Computed values

PBEsol predicts that Mg2SSe (P-4m2) (-1.6% uniaxial strain along [001]) has a minimum optical phonon frequency ω_min at the Γ point (imaginary modes negative) of 97.83 1/cm, a ⟨ε∞⟩ of 4.440, a zero-frequency electronic refractive index (directional average) of 2.107 and a birefringence Δn (ne − no) of 0.000.